Computed values

[PBEsol on HSE06 geometries] zincblende SiC, V_C, 3C polytype, charge +1, spin 1/2, about Cs symmetry, nucleus: Si with 3 C at 1.86 to 1.90 Å, with the most spin (remark: not a gapped ground state in this method; the isotropic part lacks core polarization): isotropic part of the ²⁹Si hyperfine tensor = -52.4 MHz, silicon-29 dipolar hyperfine coupling constant (A∥ − A_iso)/2 = -7.26 MHz
[transition-state theory on r²SCAN+rVV10] amorphous MoO3 with 4.1 OH/nm² (model of the native oxide on Mo), reaction hexyne → C6H10* (in which its C bonds to the surface's O; hexyne = 3-hexyne), cell footprint 1.46 nm², gas pressure set to 10 Pa (remark: this method missed its lab check on sticking probabilities; one patch of a glass that a learned potential made; the path was followed in a higher electronic state; with estimated vibrations): log10 of the first-order pre-exponential factor for reaction of the adsorbed species in s⁻¹ at 250 °C = 11.9, log10 of the surface reaction rate constant relative to the adsorbed state, k in s⁻¹, T = 250 °C = 1.2
[ωB97X-D3(BJ)] gaseous BCl2(Me-amd)⁺, doublet, cation of: dichloro(N,N'-dimethylacetamidinato)borane: ZPE correction = 3.758 eV
[r²SCAN+rVV10//rev-vdW-DF2] the reaction Ta(NH2)Br* → Ta(NH2)* + Br* on N-terminated ε-TaN(10-11) (remark: the same calculation in rev-vdW-DF2 missed its lab check): activation energy (Ea) relative to the adsorbed reactant state = 0.62 eV
[scalar-relativistic LDA] K–As pair (neutral atoms, isolated), state: lowest found, energy reference: free atoms (remark: not checked against measurements): interatomic potential at 1.1 Å = 71.57 eV, interatomic potential at 1.2 Å = 46.69 eV, interatomic potential at 1.3 Å = 30.44 eV, interatomic potential at 1.4 Å = 19.89 eV, interatomic potential at 1.5 Å = 13.03 eV, interatomic potential at 1.6 Å = 8.538 eV
[a mean-field microkinetic model on rev-vdW-DF2 (worse than guessing on published processes)] RuAl deposition on Al-terminated RuAl(100) by thermal ALD with alternating exposures to first RuO4 and then AlH3(N(CH3)3), doses: 10 Pa for 2 s then 100 Pa for 10 s, with 5 s purges (remark: this model missed its lab check; saturation is unsure, as dense layers rebuild the surface; no growth of RuAl, with solid Al2O3 favoured; that may be false, as this functional puts deposition too far uphill; not yet steady): net Al GPC at 100 °C = 0.0067 atoms/nm², net Ru GPC at 100 °C = 0.00 atoms/nm²
[PBE0-D3(BJ)] the gas-phase reaction PH2(vinyl) → PH + C2H4 (remark: not checked against measurements): ΔH_rxn at 298 K = 200.8 kJ/mol, entropy of reaction, ΔS_rxn (T = 298 K, P = 1 bar) = 134 J/(mol K)
[PBEsol on r²SCAN+rVV10 geometries] vacuum-separated HfO2 (100) slab containing 6 cation planes and constructed from the non-centrosymmetric orthorhombic structure (space group Pca2_1), top and bottom surfaces each with 2 adsorbed HF per 25 Å² cell, polar direction c (remark: not checked against measurements): surface energy γ (mean of both faces, relative to the crystal and free HF at 0 K) = -0.8 J m⁻², E − E_ref (ref.: bulk monoclinic P21/c with isolated HF at 0 K) = -158.5 meV per cation, energy of the parent bulk crystal relative to the bulk monoclinic (P21/c) phase = 60.0 meV per cation, adsorption energy per HF relative to the bare film (negative if favorable) = -1.943 eV
[r²SCAN+rVV10] organosilicate glass (SiCOH) with one methyl group to three Si (modelled as Si30C10O55H30), reaction Si-CH3 + NH3 → Si-NH2 + CH4 of one molecule with one Si-CH3 bond, at one 1.83 Å bond picked as typical, with the attacked Si bonded to 3 O and 1 C, and the leaving C to 3 H and 1 Si at angles of 110°, 111° and 111° to the bond (remark: this method missed its lab check on reaction energies; the glass is a bond-switching model): G(products) − G(reactants) at 25 °C with the by-product in the gas phase and each gas at 1 bar = -0.65 eV, G(products) − G(reactants) at 400 °C with the by-product in the gas phase and each gas at 1 bar = -0.64 eV, G(products) − G(reactants) at 900 °C with the by-product in the gas phase and each gas at 1 bar = -0.62 eV
[r2SCAN] amorphous In-Ga-Zn-O (In:Ga:Zn = 3:1:1), O atom (bonded to 3 In; 3.70 Å from the defect) at an O vacancy (charge 0; the missing O was bonded to 2 In and 1 Zn; nearest metals In at 1.7 Å, Zn at 1.8 Å, In at 1.9 Å, In at 3.3 Å and Zn at 3.3 Å) (remark: such values missed their lab check; a learned potential made the glass; it may ionize in a larger cell; includes a lasting rearrangement of the glass): ¹⁷O quadrupolar coupling constant C_Q = -4.29 MHz, asymmetry parameter η of the electric field gradient tensor = 0.84
[PBEsol ΔSCF on r²SCAN+rVV10 geometries] low-cristobalite SiO2 (101) facet terminated by single silanols at 4.9/nm², C atom (in C4H11O2Si; bonded to 3 H and O) of the adsorbed product of the step O-Si(nPr)(OMe)2* + H2O → O-Si(nPr)(OH)(OMe)* + MeOH (earlier: Si(nPr)(OMe)3 binds at O-H and loses OMe as MeOH), θ = 0.61 nm⁻² (remark: its lab check passed, but had no case like this; the product may have lower forms): C 1s core ionization energy (relative to the vacuum level of the surface with no adsorbate, calibrated using one experimental peak) = 291.98 eV
[r²SCAN-D4//ωB97X-D3(BJ)] the gas-phase ion-pair formation e⁻ + ZnCl(hmds) → Zn(hmds)⁺ + Cl⁻ + e⁻, hmds: bis(trimethylsilyl)amido (remark: not checked against measurements): 0 K thermochemical limit for the reaction = 8.32 eV
[RPBE//rev-vdW-DF2] the reaction Ti(CH3NCH2)(N(CH3)2)3* → Ti(N(CH3)2)3* + CH3NCH2* on Al-terminated Al3Ti(110) (remark: this method puts whole depositions too far uphill): surface reaction energy ΔE, each adsorbate in its own cell = -0.47 eV
[one-shot HSE06 on r²SCAN+rVV10 orbitals and geometries] free-standing (0001) film of 4 cation layers cut from layered hexagonal (P63/mmc) ZnO, hkl relative to a 3.4 Å × 3.4 Å × 4.4 Å cell, unpassivated (remark: not checked against measurements; the k-mesh can miss a band edge): ionization energy averaged over both surfaces = 6.82 eV, average electron affinity (EA) of the top and bottom surfaces = 3.78 eV, calculated band gap (counting any surface states) = 3.0 eV
[r²SCAN+rVV10] adsorbate-free amorphous InGaZnO4, reaction SiH2Cl2 → SiH2Cl* + Cl* (dissociative adsorption), 1.16 nm² supercell (remark: this method missed its lab check on barriers; a lower path may exist; no saddle was found; one patch of a glass that a learned potential made): activation barrier (from the start of the path) = 0.00 eV
[rev-vdW-DF2//r²SCAN+rVV10] Cl-covered Si(001)-2×1, reaction SiH4(g) + Cl* → SiH3* + HCl(g) (exchange with a surface group; the two bonds swap partners) at a surface Ge atom next to Ge, 2.36 nm² cell (remark: not checked against measurements; other bonds change too): energy barrier measured from the adsorbed state = 1.49 eV, transition-state energy relative to the separated reactants = 1.36 eV, Eb,rev referenced to the adsorbed products = 1.01 eV
[PBE0-D3(BJ)//ωB97X-D3(BJ)] gaseous SbH2(tBu), name: (tert-butyl)dihydridoantimony (remark: not checked against measurements): vertical IE = 8.55 eV, IE_ad = 8.08 eV
[scalar-relativistic Hartree-Fock] O–Ar pair (neutral atoms, isolated), classical trajectories on the repulsive branch of the lowest potential curve found, at the stated c.m. energy (remark: not checked against measurements): cross section for momentum transfer at an energy of 100 eV = 2.06 Å², cross section for momentum transfer at an energy of 300 eV = 1.22 Å², cross section for momentum transfer at an energy of 1000 eV = 0.531 Å², cross section for momentum transfer at an energy of 3000 eV = 0.209 Å²
[r²SCAN on r²SCAN+rVV10 geometries] substitutional gadolinium at the Zr site in the 180° polarization domain wall lying on (100) in Pca2_1 ZrO2, with the tetragonal pattern reversed and the polar layers in register, charge -1, defect at (0, 0, 0) of the non-polar parent's cell, one defect per 51 Å² of wall (remark: not checked against measurements; uncorrected for its images' field, which can attract the wall): defect–domain-wall binding energy (positive = attractive) = 0.163 eV, defect energy offset between the two domains, magnitude = 0.001 eV
[r²SCAN with half a core hole] amorphous In-Ga-Zn oxide (In:Ga:Zn = 1:1:2), O atom (neighbours Ga at 1.81 Å (which has 4 O), Zn at 1.93 Å (5 O), Zn at 2.00 Å (4 O)), defect-free, quenched sample 3, 1 eV broadening, energy scale calibrated to ZnO's measured peak (remark: such values missed their lab check; a learned potential made the glass): oxygen K-edge XAS onset (0.25 Mb cross-section threshold) = 532.26 eV, absorption-weighted mean photon energy ⟨E⟩ at the O K edge from 528 to 548 eV = 538.70 eV, position of the 1st of 2 absorption peaks at the O K edge = 536.5 eV, energy of the 2nd of 2 peaks in the O K-edge XANES = 541.0 eV
[LAK + Boltzmann transport with a constant mean free path] NiAs-type NiBi in P63/mmc, r2SCAN structure (remark: not checked against measurements): three-axis average of the transverse orbital MR at a field-mean free path product of 100 T nm = 0.96 %, three-axis average of the transverse orbital MR at a field-mean free path product of 1000 T nm = 29 %, longitudinal orbital MR (three-axis average, field × mean free path = 100 T nm) = 0.48 %, longitudinal orbital MR (three-axis average, field × mean free path = 1000 T nm) = 13 %
[LC-ωPBE-D3(BJ)/SMD//B3LYP-D4] the aqueous cleavage of the Si-H bond of Si(SiH3)(SnH3)(OH)-H (a cluster model of SiGeSn) by F⁻, 3 further explicit waters, etchant at 1 mol/L (remark: this method missed its lab check): Gibbs free energy of the reactant complex relative to the separated reactants at 25 °C = 23.8 kJ/mol, free energy of the product complex with respect to the isolated reactants at 25 °C = -28.5 kJ/mol
[r²SCAN+rVV10] SiH2(NHtBu)2 adsorbed on Si(100)-(2×1), with one F on each dimer atom, non-dissociative adsorption, θ = 0.42 nm⁻²: adsorbate charge state from Bader charge analysis (net charge, electron gain negative) = 0.11 e, E_vac(after adsorption) − E_vac(before adsorption) = -0.42 eV
[r²SCAN on r²SCAN+rVV10 geometries] (10-10)-oriented GaN whose outermost Ga atoms each carry one NH2 and whose outermost N atoms each carry one H, Mo atom (in ClMoO2; bonded to 2 O and Cl, and to 2 N of the surface) of the adsorbed product of the step N-H* + MoO2Cl2 → N-MoO2Cl* + HCl, θ = 1.01 nm⁻² (remark: the product may have lower forms; less sure, as electrons probably drifted into a level that the hole pulls down): Bader charge on core-ionised Mo, counting the hole's positive charge = 2.17 e, Bader electrons gained by the adsorbate upon core-hole creation (overestimates the charge transfer) = 0.62
[RPBE//rev-vdW-DF2] rock-salt TiN in Fm-3m (remark: not checked against measurements): heat of formation = -1.5 eV per atom [experiment: formation enthalpy -80.5 kcal/mol (face-centred cubic)]
[HSE06 on r²SCAN geometries] amorphous In-Ga-Zn oxide (In:Ga:Zn = 5:1:6), O atom (bonded to 2 In and 2 Zn at 1.95 to 2.24 Å), defect-free, quenched sample 3 (remark: such values missed their lab check; a learned potential made the glass): ¹⁷O quadrupolar coupling constant C_Q = -1.13 MHz
[r²SCAN+rVV10] atomic F adsorbed on bare zinc-blende ZnS(110), coverage 0.82 per nm² (remark: a bond of the surface opens): min. d(F–Zn), adsorbate F to surface Zn = 1.96 Å
[r2SCAN] amorphous Ga-Zn-O with Ga:Zn = 1:2, O atom (bonded to 4 Zn; 3.61 Å from the defect) at interstitial H (charge -1; as a hydroxyl; nearest metals Zn at 2.5 Å, Zn at 2.7 Å, Zn at 2.8 Å, Ga at 2.9 Å and Ga at 3.0 Å) (remark: not checked against measurements; a learned potential made the glass; it may ionize in a larger cell; metals trap two of the electrons, and in HSE06 such forms are almost never as stable as charge +1; without the cell's charged background, about 0.2 eV higher per unit of positive charge; with the core hole its sign may differ): ΔEB(O 1s, initial state) with respect to the pristine-film O average = -0.47 eV, initial-state contribution to the O 1s binding energy shift, referenced to the same atom with no defect present = 0.01 eV
[r²SCAN+rVV10] MoOCl4 adsorbed on the clean m-WO3(001) surface, non-dissociative adsorption, θ = 0.92 nm⁻²: adsorbate charge state from Bader charge analysis (net charge, electron gain negative) = 0.05 e, E_vac(after adsorption) − E_vac(before adsorption) = 0.01 eV
[r2SCAN] O impurity in the Σ5 (001) twist GB of fcc Ir, 1 solute atom per 0.74 nm² (remark: not checked against measurements): surface segregation energy from a substitutional site in bulk Ir, solute at its most stable site on either fracture surface (negative if bound) = -3.90 eV
[r²SCAN-D4//ωB97X-D3(BJ)] the gas-phase dissociation Ge(OMe)3 → Ge(OMe)2 + OCH3 (remark: not checked against measurements): dissociation energy at 0 K = 1.51 eV
[RPBE//rev-vdW-DF2] the reaction CH2CHCCH* + O* → CHCHCCH* + OH* on Mo(110): ETS − EIS, with the reactants adsorbed separately as the initial state = 1.48 eV